KBe2F5 [C2], uniaxially strained by -0.5% along [001] by HSE06 -> longest distance from F to its first shell of neighbours 1.574 Å, mean transverse strain 0.043 %